DFT results

At the PBEsol + Boltzmann transport level, hexagonal Ni4LuB (#191) (remark: the same calculation in r2SCAN missed its lab check) shows an electron mean free path at 295 K, as ρλ over the phonon-limited resistivity (along a) of 8.32 nm, an electron mean free path at 295 K, as ρλ over the phonon-limited resistivity (along c) of 9.01 nm, a current-weighted electron mean free path at 295 K (along a) of 9.74 nm and a current-weighted electron mean free path at 295 K (along c) of 9.77 nm. According to PBEsol + Boltzmann transport, hexagonal RhB (#194) (remark: the same calculation in r2SCAN missed its lab check) has an electron mean free path at 295 K, as ρλ over the phonon-limited resistivity (along a) of 25.7 nm, an electron mean free path at 295 K, as ρλ over the phonon-limited resistivity (along c) of 22.7 nm, a current-weighted electron mean free path at 295 K (along a) of 26.9 nm and a current-weighted electron mean free path at 295 K (along c) of 23.3 nm. According to PBEsol + Boltzmann transport, tetragonal Al3Ru2 (#139) (remark: the same calculation in r2SCAN missed its lab check) has an electron mean free path at 295 K, as ρλ over the phonon-limited resistivity (along a) of 20.8 nm, an electron mean free path at 295 K, as ρλ over the phonon-limited resistivity (along c) of 14.0 nm, a current-weighted electron mean free path at 295 K (along a) of 26.1 nm and a current-weighted electron mean free path at 295 K (along c) of 14.3 nm. At the r²SCAN + Boltzmann transport level, L11 PtCu (R-3m) (remark: this method missed its lab check) shows an electron mean free path at 295 K, as ρλ over the phonon-limited resistivity (along a) of 23.3 nm, an electron mean free path at 295 K, as ρλ over the phonon-limited resistivity (along c) of 32.3 nm, a current-weighted electron mean free path at 295 K (along a) of 25.4 nm and a current-weighted electron mean free path at 295 K (along c) of 33.1 nm. According to r²SCAN + spin-orbit coupling + Boltzmann transport, fluorite-type In2Pt (remark: the same calculation in r2SCAN missed its lab check) has an electron mean free path at 295 K, as ρλ over the phonon-limited resistivity of 15.6 nm and a current-weighted electron mean free path at 295 K of 16.3 nm. At the r²SCAN + Boltzmann transport level, tetragonal AgPt5Si (#123) (remark: this method missed its lab check) shows an electron mean free path at 295 K, as ρλ over the phonon-limited resistivity (along a) of 6.78 nm, an electron mean free path at 295 K, as ρλ over the phonon-limited resistivity (along c) of 5.39 nm, a current-weighted electron mean free path at 295 K (along a) of 8.85 nm and a current-weighted electron mean free path at 295 K (along c) of 6.28 nm. According to RPBE + Boltzmann transport, cubic Al2RhLi (#225) (remark: the same calculation in r2SCAN missed its lab check) has an electron mean free path at 295 K, as ρλ over the phonon-limited resistivity of 9.28 nm and a current-weighted electron mean free path at 295 K of 10.0 nm. At the RPBE + Boltzmann transport level, Nb2B3 (Cmcm) (remark: the same calculation in r2SCAN missed its lab check) shows an electron mean free path at 295 K, as ρλ over the phonon-limited resistivity (along a) of 8.92 nm, an electron mean free path at 295 K, as ρλ over the phonon-limited resistivity (along b) of 8.62 nm, an electron mean free path at 295 K, as ρλ over the phonon-limited resistivity (along c) of 9.49 nm, a current-weighted electron mean free path at 295 K (along a) of 9.85 nm, a current-weighted electron mean free path at 295 K (along b) of 9.38 nm and a current-weighted electron mean free path at 295 K (along c) of 10.3 nm. According to r²SCAN + Boltzmann transport, trigonal Ga3Ni2 (#164) (remark: this method missed its lab check) has an electron mean free path at 295 K, as ρλ over the phonon-limited resistivity (along a) of 19.1 nm, an electron mean free path at 295 K, as ρλ over the phonon-limited resistivity (along c) of 20.7 nm, a current-weighted electron mean free path at 295 K (along a) of 20.3 nm and a current-weighted electron mean free path at 295 K (along c) of 22.3 nm. At the RPBE + Boltzmann transport level, Heusler InAg2Li (#225) (remark: the same calculation in r2SCAN missed its lab check) shows an electron mean free path at 295 K, as ρλ over the phonon-limited resistivity of 11.3 nm and a current-weighted electron mean free path at 295 K of 11.9 nm. At the RPBE + Boltzmann transport level, B2 AgMg (remark: the same calculation in r2SCAN missed its lab check) shows an electron mean free path at 295 K, as ρλ over the phonon-limited resistivity of 24.1 nm and a current-weighted electron mean free path at 295 K of 25.1 nm. According to r²SCAN + Boltzmann transport, AlTi2C MAX phase (#194) (remark: this method missed its lab check) has an electron mean free path at 295 K, as ρλ over the phonon-limited resistivity (along a) of 15.0 nm, an electron mean free path at 295 K, as ρλ over the phonon-limited resistivity (along c) of 16.0 nm, a current-weighted electron mean free path at 295 K (along a) of 15.7 nm and a current-weighted electron mean free path at 295 K (along c) of 16.5 nm. At the RPBE + Boltzmann transport level, hexagonal AlB2 (#191) (remark: the same calculation in r2SCAN missed its lab check) shows an electron mean free path at 295 K, as ρλ over the phonon-limited resistivity (along a) of 26.9 nm, an electron mean free path at 295 K, as ρλ over the phonon-limited resistivity (along c) of 18.8 nm, a current-weighted electron mean free path at 295 K (along a) of 29.3 nm and a current-weighted electron mean free path at 295 K (along c) of 23.7 nm. At the r²SCAN + Boltzmann transport level, B2 OsSi (remark: this method missed its lab check) shows an electron mean free path at 295 K, as ρλ over the phonon-limited resistivity of 35.7 nm and a current-weighted electron mean free path at 295 K of 41.0 nm. According to r²SCAN + spin-orbit coupling + Boltzmann transport, cubic Al2IrLi (#225) (remark: the same calculation in r2SCAN missed its lab check) has an electron mean free path at 295 K, as ρλ over the phonon-limited resistivity of 8.03 nm and a current-weighted electron mean free path at 295 K of 9.23 nm. According to r²SCAN + Boltzmann transport, Zr3Al (Pm-3m) (remark: this method missed its lab check) has an electron mean free path at 295 K, as ρλ over the phonon-limited resistivity of 4.08 nm and a current-weighted electron mean free path at 295 K of 4.39 nm. At the PBEsol + Boltzmann transport level, trigonal In3Pd2 (#164) (remark: the same calculation in r2SCAN missed its lab check) shows an electron mean free path at 295 K, as ρλ over the phonon-limited resistivity (along a) of 16.5 nm, an electron mean free path at 295 K, as ρλ over the phonon-limited resistivity (along c) of 15.8 nm, a current-weighted electron mean free path at 295 K (along a) of 17.3 nm and a current-weighted electron mean free path at 295 K (along c) of 16.4 nm. At the PBEsol + Boltzmann transport level, hexagonal NbS (#187) (remark: the same calculation in r2SCAN missed its lab check) shows an electron mean free path at 295 K, as ρλ over the phonon-limited resistivity (along a) of 4.72 nm, an electron mean free path at 295 K, as ρλ over the phonon-limited resistivity (along c) of 5.44 nm, a current-weighted electron mean free path at 295 K (along a) of 5.02 nm and a current-weighted electron mean free path at 295 K (along c) of 5.74 nm. At the PBEsol + Boltzmann transport level, orthorhombic Al3Ni5 (#65) (cell chosen so that a < b) (remark: the same calculation in r2SCAN missed its lab check) shows an electron mean free path at 295 K, as ρλ over the phonon-limited resistivity (along a) of 9.56 nm, an electron mean free path at 295 K, as ρλ over the phonon-limited resistivity (along b) of 9.49 nm, an electron mean free path at 295 K, as ρλ over the phonon-limited resistivity (along c) of 9.65 nm, a current-weighted electron mean free path at 295 K (along a) of 10.8 nm, a current-weighted electron mean free path at 295 K (along b) of 10.5 nm and a current-weighted electron mean free path at 295 K (along c) of 10.5 nm. At the RPBE + Boltzmann transport level, hexagonal Cu2La (#191) (remark: the same calculation in r2SCAN missed its lab check) shows an electron mean free path at 295 K, as ρλ over the phonon-limited resistivity (along a) of 6.33 nm, an electron mean free path at 295 K, as ρλ over the phonon-limited resistivity (along c) of 5.96 nm, a current-weighted electron mean free path at 295 K (along a) of 6.63 nm and a current-weighted electron mean free path at 295 K (along c) of 6.69 nm. According to r²SCAN + spin-orbit coupling + Boltzmann transport, trigonal CuNiSb2 (#164) (remark: the same calculation in r2SCAN missed its lab check) has an electron mean free path at 295 K, as ρλ over the phonon-limited resistivity (along a) of 13.1 nm, an electron mean free path at 295 K, as ρλ over the phonon-limited resistivity (along c) of 11.5 nm, a current-weighted electron mean free path at 295 K (along a) of 14.0 nm and a current-weighted electron mean free path at 295 K (along c) of 12.9 nm. At the RPBE + Boltzmann transport level, beta-ZrSi (#63) (remark: the same calculation in r2SCAN missed its lab check) shows an electron mean free path at 295 K, as ρλ over the phonon-limited resistivity (along a) of 17.6 nm, an electron mean free path at 295 K, as ρλ over the phonon-limited resistivity (along b) of 16.5 nm, an electron mean free path at 295 K, as ρλ over the phonon-limited resistivity (along c) of 18.5 nm, a current-weighted electron mean free path at 295 K (along a) of 19.5 nm, a current-weighted electron mean free path at 295 K (along b) of 17.5 nm and a current-weighted electron mean free path at 295 K (along c) of 19.9 nm. According to PBEsol + Boltzmann transport, tetragonal BePd2 (#139) (remark: the same calculation in r2SCAN missed its lab check) has an electron mean free path at 295 K, as ρλ over the phonon-limited resistivity (along a) of 27.1 nm, an electron mean free path at 295 K, as ρλ over the phonon-limited resistivity (along c) of 19.2 nm, a current-weighted electron mean free path at 295 K (along a) of 30.3 nm and a current-weighted electron mean free path at 295 K (along c) of 21.1 nm. At the r²SCAN + spin-orbit coupling + Boltzmann transport level, cubic Ga2PtLi (#225) (remark: the same calculation in r2SCAN missed its lab check) shows an electron mean free path at 295 K, as ρλ over the phonon-limited resistivity of 9.60 nm and a current-weighted electron mean free path at 295 K of 10.2 nm.